DFT results

Formula, Symmetry, Case, Functional, Mean distance to the nearest neighbour [Å], Mean distance from the Sn site to its 6 nearest neighbours [Å]
ordered SnS0.25Se0.5Te0.25, #10, keeping the Pb4SSe2Te lattice, r2SCAN, 3.076, 3.113